Computed values

At the PBEsol on rescaled r2SCAN geometries level, H diffusing interstitially in WC (space group P-6m2) (remark: not checked against measurements) shows a migration barrier for 3D diffusion without ZPE correction of 1.40 eV and a migration energy Em for three-dimensional diffusion including r2SCAN ZPE of 1.42 eV.
According to PBEsol on rescaled r2SCAN geometries, Br diffusing interstitially in Mo (space group Im-3m) (remark: not checked against measurements; the small cell strains the interstitial, raising its energy; the small cell strains the saddle, raising its energy) has a migration barrier for 3D diffusion without ZPE correction of 0.05 eV and a migration energy Em for three-dimensional diffusion including r2SCAN ZPE of 0.04 eV.
At the DFT (r2SCAN) level, Cl diffusing interstitially in RuAl (space group Pm-3m) (remark: not checked against measurements; the small cell strains the saddle, raising its energy) shows a migration barrier for 3D diffusion without ZPE correction of 1.44 eV and a migration energy for three-dimensional diffusion including zero-point energy of 1.42 eV.
According to PBEsol on rescaled r2SCAN geometries, B diffusing interstitially in RuSi (space group Pm-3m) (remark: not checked against measurements) has a migration barrier for 3D diffusion without ZPE correction of 1.62 eV and a migration energy Em for three-dimensional diffusion including r2SCAN ZPE of 1.58 eV.
According to DFT (r2SCAN), H diffusing interstitially in Ti2N (space group P42/mnm) (remark: not checked against measurements) has a migration barrier for 3D diffusion without ZPE correction of 0.90 eV and a migration energy for three-dimensional diffusion including zero-point energy of 0.92 eV.
According to PBEsol on rescaled r2SCAN geometries, F diffusing interstitially in CoSi (space group P213) (remark: not checked against measurements) has a migration barrier for 3D diffusion without ZPE correction of 0.52 eV and a migration energy Em for three-dimensional diffusion including r2SCAN ZPE of 0.49 eV.
At the RPBE on rescaled r2SCAN geometries level, N migration by the interstitial mechanism in Pt (space group Fm-3m) (remark: the same calculation in r2SCAN missed its lab check on diffusivities; run without spin, though r2SCAN would give the crystal moments) shows a migration barrier for 3D diffusion without ZPE correction of 1.60 eV and a migration energy Em for three-dimensional diffusion including r2SCAN ZPE of 1.56 eV.
According to r2SCAN+rVV10 on rescaled r2SCAN geometries, F diffusing interstitially in Ir (space group Fm-3m) (remark: not checked against measurements) has a migration barrier for 3D diffusion without ZPE correction of 1.57 eV and a migration energy Em for three-dimensional diffusion including r2SCAN ZPE of 1.54 eV.
According to DFT (r2SCAN), O diffusing interstitially in Ag (space group Fm-3m) (remark: this method missed its lab check on diffusivities) has a migration barrier for 3D diffusion without ZPE correction of 0.51 eV and a migration energy for three-dimensional diffusion including zero-point energy of 0.51 eV.
According to RPBE on rescaled r2SCAN geometries, O diffusing interstitially in TiSi2 (space group Cmcm) (remark: not checked against measurements; reaching this path from the most stable site may cost more) has a migration barrier for 3D diffusion without ZPE correction of 0.94 eV and a migration energy Em for three-dimensional diffusion including r2SCAN ZPE of 0.92 eV.
At the DFT (r2SCAN) level, F diffusing interstitially in TiAl3 (space group I4/mmm) (remark: not checked against measurements) shows a migration barrier for 3D diffusion without ZPE correction of 0.69 eV and a migration energy for three-dimensional diffusion including zero-point energy of 0.68 eV.
According to DFT (r2SCAN), O diffusing interstitially in TiAlN2 (space group I41/amd) (in its equilibrium configuration O kicks out a host N atom and occupies its site) (remark: not checked against measurements) has a migration barrier for 3D diffusion without ZPE correction of 2.58 eV and a migration energy for three-dimensional diffusion including zero-point energy of 2.58 eV.
According to RPBE on rescaled r2SCAN geometries, O diffusing interstitially in CoAl (space group Pm-3m) (remark: not checked against measurements; run without spin, though r2SCAN would give the crystal moments; the barrier differs much at the rougher settings that chose the path) has a migration barrier for 3D diffusion without ZPE correction of 0.26 eV and a migration energy Em for three-dimensional diffusion including r2SCAN ZPE of 0.26 eV.
At the DFT (r2SCAN) level, F diffusing interstitially in TaN (space group P-6m2) (remark: not checked against measurements; a lower path may have been missed) shows a migration barrier for 3D diffusion without ZPE correction of 4.91 eV and a migration energy for three-dimensional diffusion including zero-point energy of 4.87 eV.
According to DFT (r2SCAN), O diffusing interstitially in TiN (space group Fm-3m) (remark: not checked against measurements) has a migration barrier for 3D diffusion without ZPE correction of 1.30 eV and a migration energy for three-dimensional diffusion including zero-point energy of 1.25 eV.
At the DFT (r2SCAN) level, C diffusing interstitially in Ta (space group Im-3m) (remark: this method missed its lab check on diffusivities) shows a migration barrier for 3D diffusion without ZPE correction of 1.55 eV and a migration energy for three-dimensional diffusion including zero-point energy of 1.51 eV.